Calculated properties

With PET-MAD-S 1.6 (machine-learned potential), we obtain for Ba$_{3}$Rh$_{3}$CuIr$_{2}$Sn$_{6}$ in F222 a Hill-averaged shear modulus G$_{H}$ of 21.39 GPa, a Young's modulus (Voigt–Reuss–Hill average) of 57.58 GPa, a largest normal-mode wavenumber at the simulation cell's Brillouin-zone center of 207.0 cm^-1, an excess enthalpy over a mechanical mixture of I$\bar{4}$m2 BaRhIrSn$_{2}$ and I$\bar{4}$m2 BaRhCuSn$_{2}$ of -2.069 meV/atom, an isotropic Poisson ratio (VRH) of 0.346 and a longitudinal sound speed in the polycrystalline material of 3.250 km/s.
Calculations on Mg$_{8}$La in I4/mmm with SevenNet-0 (machine-learned potential) (remark: doubtful: it relaxed to a cell whose proportions differ from the given one's by over 8%) yield a Hill-averaged shear modulus G$_{H}$ of 12.64 GPa, a Young's modulus (Voigt–Reuss–Hill average) of 34.00 GPa, an elastic stiffness c11 of 53.65 GPa, an elastic stiffness c12 of 26.41 GPa, an elastic stiffness c13 of 30.54 GPa and an elastic stiffness c33 of 47.70 GPa.
With SevenNet-l3i5 (machine-learned potential), we obtain for Fe$_{3}$Ir in R$\bar{3}$m a Hill-averaged shear modulus G$_{H}$ of 51.68 GPa, a Young's modulus (Voigt–Reuss–Hill average) of 144.5 GPa, an elastic stiffness c11 of 370.7 GPa, an elastic stiffness c12 of 165.4 GPa, an elastic stiffness c13 of 144.6 GPa and an elastic stiffness c33 of 484.6 GPa.
With PET-OMAD-S (machine-learned potential), we obtain for Ag$_{5}$Cu$_{2}$Al$_{7}$ in P$\bar{6}$m2 a Hill-averaged shear modulus G$_{H}$ of 41.55 GPa, a Young's modulus (Voigt–Reuss–Hill average) of 110.9 GPa, an elastic stiffness c11 of 160.7 GPa, an elastic stiffness c12 of 87.97 GPa, an elastic stiffness c13 of 81.50 GPa and an elastic stiffness c33 of 181.6 GPa.
With PET-OMat-S (machine-learned potential), we obtain for Pt4Cu5Ge in P-1 a Hill-averaged shear modulus G$_{H}$ of 56.29 GPa, a Young's modulus (Voigt–Reuss–Hill average) of 152.8 GPa, an isotropic Poisson ratio (VRH) of 0.358, a longitudinal sound speed in the polycrystalline material of 4.234 km/s, an isotropic aggregate V$_{S}$ of 1.992 km/s and a Debye temperature from elastic constants of 278.9 K.
Calculations on HfNb$_{2}$MoC$_{4}$ in C2/m with PET-MAD-S 1.6 (machine-learned potential) yield a Hill-averaged shear modulus G$_{H}$ of 157.7 GPa, a Young's modulus (Voigt–Reuss–Hill average) of 398.7 GPa, an isotropic Poisson ratio (VRH) of 0.264, a longitudinal sound speed in the polycrystalline material of 7.243 km/s, an isotropic aggregate V$_{S}$ of 4.099 km/s and a Debye temperature from elastic constants of 605.8 K.
With PET-OMat-S (machine-learned potential), we obtain for MnCoPtNi$_{6}$ in Cm a Hill-averaged shear modulus G$_{H}$ of 85.00 GPa, a Young's modulus (Voigt–Reuss–Hill average) of 214.4 GPa, a largest normal-mode wavenumber at the simulation cell's Brillouin-zone center of 256.9 cm^-1, an excess enthalpy over a mechanical mixture of C2/m Co$_{2}$PtNi$_{6}$ and C2/m Mn$_{2}$PtNi$_{6}$ of 1.074 meV/atom, an isotropic Poisson ratio (VRH) of 0.261 and a longitudinal sound speed in the polycrystalline material of 5.003 km/s.
With HSE06, we obtain for Ba$_{2}$SrMg$_{3}$O$_{6}$ in C2 a Hill-averaged shear modulus G$_{H}$ of 43.22 GPa, a Young's modulus (Voigt–Reuss–Hill average) of 111.4 GPa, an excess enthalpy over a mechanical mixture of P3121 BaMgO$_{2}$ and P3121 SrMgO$_{2}$ of 3.880 meV/atom, an isotropic Poisson ratio (VRH) of 0.288, a longitudinal sound speed in the polycrystalline material of 5.683 km/s and an isotropic aggregate V$_{S}$ of 3.099 km/s.